crystal & case & theory & bond distance of the new Mo-S bond in the product state [Å] & bond distance of the new H-O bond in the product state [Å] \\
\hline
SiO$_2$(101) surface (α-cristobalite) bearing 4.9 OH/nm² as single silanols & reaction O-Mo(NtBu)2(NMe2)* + H2S → O-Mo(NtBu)2(SH)* + HNMe2 (co-reactant's ligand exchange; following O-H* + Mo(NtBu)2(NMe2)2 → O-Mo(NtBu)2(NMe2)* + HNMe2; the grafted Mo is bonded to one O of the surface), 1.63 nm² simulation cell & r2SCAN+rVV10 & 2.37 & 0.96 \\